DFT results

fluorinated m-HfO2(-111) slab with 18.3 F atoms per nm² of surface, surface F atom (bonded to 2 Hf, and to Zr of the adsorbate; 0.8 Å below the adsorbate-free surface's top heavy atom) beside intact adsorbed ZrCl4, adsorbate coverage of 0.76 per nm² by r2SCAN+rVV10 (remark: the surface is metastable, as it has a lower form; partly dissociated, with a bond stretched by over 18%) -> F-Hf bond length (min) 2.13 Å, length of the longest fluorine–hafnium bond 2.18 Å, F–Zr bond length to the adsorbate 2.50 Å
isolated Rh atom dissolved in borosilicate glass (B/Si = 4/15), q = +3, average of the lowest-energy sites of the cells by r2SCAN meta-GGA (remark: this method missed its lab check; the glass is a bond-switching model) -> distance from Rh to its nearest neighbor 2.05 Å
gas-phase oxidative-addition pathway from Rh(CH2CHCH2)(CO)2 + SiH2Cl2 to Rh(CH2CHCH2)(SiH2Cl)Cl(CO)2 by PBE0-D3(BJ)//ωB97X-D3(BJ) (remark: the same calculation in ωB97M-V missed its lab check on transition metals' reaction enthalpies; the path may end in a higher isomer of the product) -> enthalpy change of the reaction at 298 K 12.0 kJ mol⁻¹
IrCp(CO)2 adsorbed on Ir(211) precovered with 5.5 H per nm², A = 1.82 nm² by rev-vdW-DF2 (remark: an adsorbate's ring lies on the surface, and has nearly left its metal) -> q_Bader(ads) -0.21 e, adsorption-induced work function shift Δφ -0.32 eV, highest harmonic vibrational frequency of the adsorbate 3097 1/cm